{"compound": "HfSn2O6", "space_group": "Cmmm", "system": "(110) surface", "method": "r2SCAN meta-GGA", "E_surf [J/m²]": 1.56}